r²SCAN+SOC run on LaIrZn (#62), neutral La-on-Ir antisite defect (La_{Ir}), supercell of 24 atoms finished: average DOS within approximately ±0.4 eV of the Fermi level = 0.572 states/eV per atom